DFT results

At the r2SCAN meta-GGA level, LiInAs₂O₇ in C2, monoclinic shows a mean Bader charge on lithium atoms of 0.93 e, a mean Bader charge on indium atoms of 2.10 e, a mean Bader charge on arsenic atoms of 2.88 e and a mean Bader charge on oxygen atoms of -1.26 e.
At the r2SCAN+rVV10 level, BaZnBi3 in Pmn21 shows a mean Bader charge on barium atoms of 1.26 e, a mean Bader charge on zinc atoms of 0.06 e and a mean Bader charge on bismuth atoms of -0.44 e.
According to r2SCAN+rVV10, Bi₅Al₃Cl₁₂ in R3̄c, rhombohedral has a mean Bader charge on bismuth atoms of 0.49 e, a mean Bader charge on aluminum atoms of 2.46 e and a mean Bader charge on chlorine atoms of -0.82 e.
According to r2SCAN+rVV10, RbBeScSe3 in Cmcm has a mean Bader charge on rubidium atoms of 0.82 e, a mean Bader charge on beryllium atoms of 1.63 e, a mean Bader charge on scandium atoms of 1.81 e and a mean Bader charge on selenium atoms of -1.42 e.
According to r2SCAN meta-GGA, ordered Ba₀.₅Ca₀.₅Zn in Pmc2₁, orthorhombic has a mean Bader charge on barium atoms of 1.06 e, a mean Bader charge on calcium atoms of 1.26 e and a mean Bader charge on zinc atoms of -1.16 e.
At the r2SCAN+U level, Mg₆NiCoO₈ in P4/mmm, tetragonal shows a mean Bader charge on magnesium atoms of 1.75 e, a mean Bader charge on nickel atoms of 1.24 e, a mean Bader charge on cobalt atoms of 1.32 e and a mean Bader charge on oxygen atoms of -1.63 e.
At the r2SCAN+rVV10 level, Na₂TeBr₆ in R3̄, rhombohedral shows a mean Bader charge on sodium atoms of 0.87 e, a mean Bader charge on tellurium atoms of 1.42 e and a mean Bader charge on bromine atoms of -0.53 e.
At the r2SCAN meta-GGA level, LiGd₄AuO₈ in Cmmm, orthorhombic shows a mean Bader charge on lithium atoms of 0.90 e, a mean Bader charge on gadolinium atoms of 2.14 e, a mean Bader charge on gold atoms of 1.00 e and a mean Bader charge on oxygen atoms of -1.31 e.
At the r2SCAN meta-GGA level, LaCo₃Ga₂ in P6/mmm, hexagonal shows a mean Bader charge on lanthanum atoms of 1.39 e, a mean Bader charge on cobalt atoms of -0.36 e and a mean Bader charge on gallium atoms of -0.15 e.
According to r2SCAN meta-GGA, Ba3Zn3Ge2 in Cmcm has a mean Bader charge on barium atoms of 1.20 e, a mean Bader charge on zinc atoms of -0.38 e and a mean Bader charge on germanium atoms of -1.23 e.
According to r2SCAN meta-GGA, Ti4CoNi3 in Pmma has a mean Bader charge on titanium atoms of 1.30 e, a mean Bader charge on cobalt atoms of -1.26 e and a mean Bader charge on nickel atoms of -1.32 e.
At the r2SCAN meta-GGA level, La₂Ni₂Al in Immm, orthorhombic shows a mean Bader charge on lanthanum atoms of 1.14 e, a mean Bader charge on nickel atoms of -1.24 e and a mean Bader charge on aluminum atoms of 0.20 e.